RbLuW2O8 [No. 60] / hybrid DFT (HSE06) / total magnetic moment per atom 0.00 Bohr magnetons per atom
Cs2FeGaS4 [C2/m] / DFT (r2SCAN) / maximum magnetic moment on an individual atom 3.42 μ_B / Js 0.00 T
Na2GeCl6 [No. 225] / r²SCAN+rVV10 / crystal density 2.60 g/cm^3 / E_compound − E_competing phases 138 meV/atom / cohesive energy of the solid 3.04 eV per atom
Sc2Ir4PtAlB2 [No. 127] / DFT (r2SCAN) / crystal density 13.62 g/cm^3 / cohesive energy of the solid 6.78 eV per atom / DOS at the Fermi level 0.197 per eV per atom
Rb4I3Br [No. 65] / r²SCAN+rVV10 / crystal density 3.58 g/cm^3 / E_compound − E_competing phases 7 meV/atom / cohesive energy of the solid 2.92 eV per atom
Ba2NiMnO6 [No. 166] / DFT (r2SCAN) (remark: the magnetic order is undecided) / maximum magnetic moment on an individual atom 2.20 μ_B / Js 0.28 T / spin polarization ratio at the Fermi energy (absolute value) 100 % / energy by which FM order is favored over the best competing order 2 meV per magnetic atom
Li2LaPt2As2 [No. 166] / DFT (r2SCAN) / crystal density 9.01 g/cm^3 / cohesive energy of the solid 4.51 eV per atom / DOS at the Fermi level 0.184 per eV per atom
Cs2AgCrCl6 [No. 225] / r²SCAN+rVV10 / calculated minimum direct band gap 2.04 eV